We ran RPBE//rev-vdW-DF2 on Ru(cyclo-CCH₂CH₂CHCHCH₂CH₂CH)* → Ru* + cyclo-CCH₂CH₂CHCHCH₂CH₂CH* on Ru(0001) (remark: only an estimate, as no saddle converged) and found that its activation barrier relative to the adsorbed reactant is 1.38 eV.